Os_Hf in monoclinic hafnium oxide (space group P2_1/c) (M_tot = 1 μ_B at q = -3, M_tot = 0 μ_B at q = -4, metastable state at q = -3) was studied in HSE06 + one-dimensional multiphonon theory (remark: one charge is never the lowest (negative U); the repulsion is overstated; such values missed their lab check badly, and real capture can be far faster), where its σn (direct multiphonon, 300 K, q = -3) equals 6e-21 cm², its σn (direct multiphonon, 150 K, q = -3) equals 1e-22 cm², its σn (direct multiphonon, 450 K, q = -3) equals 4.5e-20 cm², its electron trapping coefficient at room temperature via direct multiphonon emission, trap charge state -3 prior to capture equals 5.6e-14 cm³/s and its Ea of the electron capture cross section around 300 K, defect initially in charge state -3 equals 0.14 eV. Within HISS + one-dimensional multiphonon theory with HSE06 coupling, Mn_Si in 4H-silicon carbide (at the h site of Si, total magnetic moment 2 μ_B for q = +1 and 3 μ_B for q = 0) (remark: other routes probably dominate; such values missed their lab check badly, and real capture can be far faster) is found to have a hole capture cross-section σp at room temperature via direct multiphonon emission, defect charge q = 0 before capture of 8.1e-21 cm². The P_Si–H_i pair in β-silicon nitride (M_tot = 0 μ_B at q = +2, M_tot = 1 μ_B at q = +1, metastable state at q = +2) was studied in DD-r2SCAN + one-dimensional multiphonon theory with HSE06 coupling (remark: a lower electronic state was found; it has rearranged away from the named sites; one charge is never the lowest (negative U); the pair isn't bound at some charges; one vibration describes it poorly; such values missed their lab check badly, and real capture can be far faster), where its hole capture cross-section σp at room temperature via direct multiphonon emission, defect charge q = +1 before capture equals 8e-21 cm². Be_Si in silicon (net magnetization 1 μB (q = -1), 0 μB (q = -2)) was studied in HISS + one-dimensional multiphonon theory with HSE06 coupling (remark: other routes probably dominate; such values missed their lab check badly, and real capture can be far faster), where its σn (direct multiphonon, 300 K, q = -1) equals 8.5e-21 cm². Interstitial Au in wurtzite GaN (space group P63mc) (net spin 0 μB at charge +1 and 1 μB at charge 0, in a metastable form at charge +1) was studied in r2SCAN + one-dimensional multiphonon theory with HSE06 coupling (remark: one vibration describes it poorly; other routes probably dominate; such values missed their lab check badly, and real capture can be far faster), where its σn (direct multiphonon, 300 K, q = +1) equals 3.6e-17 cm². Within DD-r2SCAN + one-dimensional multiphonon theory with HSE06 coupling, N_O in IGZO (space group P2/m) (ordered cation arrangement, O site bonded to 3 In and 1 Zn at 2.12 Å on average, net magnetization 0 μB (q = +5), 1 μB (q = +4)) (remark: it has rearranged away from the named sites; an unsure charge correction; from an extrapolated curve; other routes probably dominate; depends on where the coupling is taken; such values missed their lab check badly, and real capture can be far faster) is found to have a σn (direct multiphonon, 300 K, q = +5) of 2.3e-20 cm².